Calculated properties

SevenNet-l3i5 (machine-learned potential) gives neutral V_Ir in TaIrCoAl (#160) (32 atoms per supercell, pure elements as reference) a formation energy of 1.0 eV.
r2SCAN meta-GGA predicts that neutral Si_Ta (9-fold site) in ditantalum silicide (#62) (Si-rich case, periodic cell with 24 atoms) has a formation energy of 1.9 eV.
HSE06 hybrid DFT predicts that neutral V_C (site 1 of 4) in Hf3Ta4C7 (#12) (42 atoms per supercell, pure elements as reference) (remark: doubtful: it includes the strain energy of another functional's geometry) has a formation energy of 0.8 eV.
GGA-PBEsol gives neutral V_Rh in RhPdNi2Ge2 (#99) (24 atoms per supercell, pure elements as reference) a formation energy of 1.2 eV.